β-Si3N4(0001) with 6.0 NH2 and 6.0 NH per nm², reaction Si-N-H* + BCl3 → Si-N-BCl2* + HCl (next cycle's ligand exchange; following N-H* + SiCl4 → N-SiCl3* + HCl and then N-SiCl3* + NH3 → N-SiCl2(NH2)* + HCl and then N-SiCl2(NH2)* + NH3 → N-SiCl(NH2)2* + HCl and then N-SiCl(NH2)2* + NH3 → N-Si(NH2)3* + HCl; the grafted Si is bonded to one NH of the surface), 1.50 nm² cell | r2SCAN+rVV10 | d_B–N (newly formed bond, final state) 1.38 Å